| Crystal | Space group | Theory | Result |
|---|---|---|---|
| Cu2PSe4 | I-42m | DFT (r2SCAN) | n(Cu 3d) per atom summed over filled states 9.7; occupied Cu 3d band center relative to the Fermi level -2.23 eV; n(P 3p) per atom summed over filled states 3.0; n(Se 4p) per atom summed over filled states 4.5; occupied Se 4p band center relative to the Fermi level -3.16 eV |
| RbCuFe(PO4)2 | P21/c | r²SCAN+U | n(P 3p) per atom summed over filled states 1.0; VBM-referenced center of mass of the occupied P 3p partial DOS -5.09 eV; n(O 2p) per atom summed over filled states 5.1; VBM-referenced center of mass of the occupied O 2p partial DOS -2.94 eV |
| Ti3Pd2Cu | Cmmm | DFT (r2SCAN) | n(Ti 3d) per atom summed over filled states 2.9; occupied Ti 3d band center relative to the Fermi level -1.72 eV; n(Pd 4d) per atom summed over filled states 9.2; occupied Pd 4d band center relative to the Fermi level -3.92 eV; n(Cu 3d) per atom summed over filled states 9.7; occupied Cu 3d band center relative to the Fermi level -3.29 eV |
| Ca2La3Si3O13 | P63/m | DFT (r2SCAN) | n(La 5d) per atom summed over filled states 1.1; VBM-referenced center of mass of the occupied La 5d partial DOS -2.40 eV; n(La 4f) per atom summed over filled states 0.2; VBM-referenced center of mass of the occupied La 4f partial DOS -1.44 eV; n(Si 3p) per atom summed over filled states 0.9; VBM-referenced center of mass of the occupied Si 3p partial DOS -3.38 eV |
| CaRh4Ge2 | P4_2/mnm | DFT (r2SCAN) | n(Rh 4d) per atom summed over filled states 8.4; occupied Rh 4d band center relative to the Fermi level -2.64 eV; n(Ge 4s) per atom summed over filled states 1.4; occupied Ge 4s band center relative to the Fermi level -9.40 eV; n(Ge 4p) per atom summed over filled states 2.9; occupied Ge 4p band center relative to the Fermi level -3.64 eV |
| LiMo2O5(AsO4) | Pmmn | DFT (r2SCAN) | n(O 2p) per atom summed over filled states 4.8; VBM-referenced center of mass of the occupied O 2p partial DOS -2.32 eV |
| SrNi2Cu4 | I4/mmm | DFT (r2SCAN) | n(Ni 3d) per atom summed over filled states 9.0; occupied Ni 3d band center relative to the Fermi level -1.31 eV; n(Cu 3d) per atom summed over filled states 9.8; occupied Cu 3d band center relative to the Fermi level -2.91 eV |
| Tb2Nb3Ge4 | Pnma | DFT (r2SCAN) | n(Ge 4p) per atom summed over filled states 2.9; occupied Ge 4p band center relative to the Fermi level -2.91 eV |